Calculated properties

| compound | symmetry | case | method | remark | result |
|---|---|---|---|---|---|
| CuHg₂AlS₄ (copper mercury aluminum sulfide) | I4̄, No. 82 | Beᵢ center | the study of a defect (r2SCAN, against HSE06's band edges) | - | defect formation energy at mid-gap under the most favorable growth conditions 1.57 eV; midgap interstitial formation energy E_form relative to the elemental phase -0.39 eV |
| Ac₃P₂S (0 1 0) surface | Immm, No. 71 | - | PBEsol | - | work function 2.60 eV |
| ScSe₃ (scandium selenide) | Cmcm, No. 63 | - | optB86b-vdW | - | sliding energy barrier 2.71 meV Å⁻² |
| SrPd2Bi2 | P21/m | (100) surface | r2SCAN | on (100), S next to Sr, H to Pd | r²SCAN barrier height ΔE‡ for dissociating adsorbed H₂S 0.04 eV |